compound & symmetry & method & remark & result \\
\hline
RbHgF & P4/nmm & LMBJ & - & orientationally averaged effective hole mass (harmonic average) 1.004 m₀ \\
rhombohedral BaSrAsI & R3m & DFT-PBEsol & - & volume 37.4 Å³/atom \\
tetragonal TaPt2Ag & P4/mmm & rev-vdW-DF2 & - & N(E) within ~0.2 eV of E_F 0.639 states/eV per atom; average electron speed at the Fermi level 4.077 10⁵ m/s \\
monoclinic In2Ga4Sb5P & Cm & DFT (LDA) & doubtful: it includes the strain energy of another functional's geometry & E_form -0.12 eV per atom \\
tetragonal SrAgSCl & P4/nmm & DFT (LDA) & doubtful: it includes the strain energy of another functional's geometry & E_form -1.50 eV per atom \\
rhombohedral IrAuCu2 & R3m & DFT-HSE06 & - & lowest zone-center optical phonon frequency (negative if imaginary) 50.32 1/cm \\
tetragonal ZrTaSi & P4/nmm & DFT-r2SCAN & - & E_form -0.76 eV per atom \\
tetragonal Ni6SiSb & P4/mmm & PBEsol+DMFT & - & largest lasting magnetic moment of any d shell in the paramagnetic regime 0.081 μ_B; largest equal-time local magnetic moment of any d shell 1.015 μ_B; mass enhancement m*/m 1.393 \\
K2WO2F4 & C2/m & DFT-r2SCAN & - & a-axis lattice constant 10.25 angstrom; b lattice parameter 5.673 angstrom; cell parameter along the c axis 4.676 angstrom; crystal density 4.522 g cm⁻³; mean NN distance 2.083 angstrom; lattice angle β of the conventional cell 91.25 degrees \\
monoclinic BaW2O6 & C2/m & DFT-PBEsol & - & Debye temperature from elastic constants 322.7 K \\
tetragonal Nb2Mn & I4/mcm & DFT-PBEsol & - & theoretical band gap 0.00 eV \\
CaMg2ZnBi2N6 & P1 & DFT (LDA) & doubtful: the gap is so narrow that the bands may be inverted & orientationally averaged effective hole mass (harmonic average) 0.889 m₀ \\